PBEsol gives AlGaV2O8 in C2/m (remark: doubtful) an average electron effective mass of 4.68 m_0. r2SCAN predicts that In2Ga2SbAs3 in C2 (remark: doubtful: the gap is so narrow that the bands may be inverted) has an average electron effective mass of 0.02 m_0. LDA gives NaCdCl3 in Pm-3m an average electron effective mass of 0.24 m_0. TASK predicts that Ba2Sr2AsSe2I in P2/m has an average electron effective mass of 0.44 m_0. PBEsol gives PbLaAgSeTe2 in Cmcm an average electron effective mass of 0.23 m_0. LDA predicts that Ba2CdC3N6 in C2/m has an average electron effective mass of 0.67 m_0. PBEsol gives GaB3P4 in Cm (remark: doubtful: the gap is so narrow that the bands may be inverted) an average electron effective mass of 0.32 m_0. GFN1-xTB (tight binding) gives Ge3Si6C in Cm (remark: doubtful: the gap is so narrow that the bands may be inverted) an average electron effective mass of 0.44 m_0. PBEsol predicts that Zr2Ir2BiSb in P-4m2 has an average electron effective mass of 0.19 m_0. HSE06 gives monocalcium aluminate (CaAl2O4) in Fd-3m an average electron effective mass of 0.37 m_0. r2SCAN gives Mg2Be3STe4 in R3m an average electron effective mass of 0.32 m_0. optB88-vdW predicts that Cu2CdTiS2Se2 in C2 has an average electron effective mass of 0.86 m_0. vdW-DF3-opt1 predicts that SrZrP2O8 in P-3 (remark: doubtful: this method may have relaxed the cell to another structure than the given one) has an average electron effective mass of 1.56 m_0. LDA gives Na2Li2SnO4 in C2/m an average electron effective mass of 0.38 m_0. rSCAN gives Sc2InAlN4 in C2/m (remark: doubtful) an average electron effective mass of 0.63 m_0. PBEsol predicts that SrLaAuSTe2 in Cmcm (remark: doubtful) has an average electron effective mass of 0.43 m_0. LDA gives KAlSe2 in I4/mcm (remark: doubtful) an average electron effective mass of 0.21 m_0. HLE16 predicts that GaAsSiSe in P3m1 (remark: doubtful) has an average electron effective mass of 0.17 m_0. HSE06 predicts that Pb2HfTiO6 in Imm2 has an average electron effective mass of 0.39 m_0. PBEsol predicts that CsSiTe3 in P-1 has an average electron effective mass of 0.45 m_0. WC gives Al2AsSb in P3m1 (remark: doubtful: the gap is so narrow that the bands may be inverted) an average electron effective mass of 0.09 m_0. PBEsol gives Ca4Sc2Ga4O13 in I-42m an average electron effective mass of 0.47 m_0. TASK gives LiAgCl2 in I-42d an average electron effective mass of 0.55 m_0. WC gives HgSbOSe in C2 an average electron effective mass of 0.25 m_0. r2SCAN gives antimony telluride (Sb2Te3) in Fdd2 (remark: doubtful: the gap is so narrow that the bands may be inverted) an average electron effective mass of 0.14 m_0. r2SCAN gives Cd3Zn2SeTe4 in R3m an average electron effective mass of 0.10 m_0. r2SCAN gives PbZn3Se3Te in P3m1 an average electron effective mass of 0.89 m_0. SG4 predicts that Sr3AsBr3 in Pm-3m has an average electron effective mass of 0.38 m_0. HLE17 gives Mg3ZnSi2O8 in R-3m an average electron effective mass of 0.40 m_0. PBEsol gives Cs2Na3AgF6 in C2 an average electron effective mass of 0.55 m_0. r2SCAN gives Mg3HgZn4Te8 in P3m1 an average electron effective mass of 0.12 m_0. PBEsol gives As2SO6 in C2/c an average electron effective mass of 1.75 m_0.